rutile TiO2 [P42/mnm], +1% biaxial strain in the (001) plane, other dimensions held
functional: revPBE
strain energy: 2.539 meV/atom
avg. in-plane stress (+ = tension): 3.643 GPa

LiInO2 [I41/amd], +2.4% biaxial strain in the (001) plane, other dimensions held
functional: PBEsol
strain energy: 11.13 meV/atom
avg. in-plane stress (+ = tension): 6.802 GPa

WO2Cl2 [Pmc21], -3% uniaxial strain along [100]
functional: rev-vdW-DF2
strain energy: 2.704 meV/atom
σ (uniaxial, tension positive): -1.108 GPa

Hf1 S2 Se2 V1, freestanding sheet, uniaxial Δa/a0 = +2% at fixed transverse dimensions, with a the shortest lattice vector
functional: MACE-MPA-0 (machine-learned potential)
strain energy: 2.789 meV/atom
σ2D (uniaxial, tensile positive): 1.208 N/m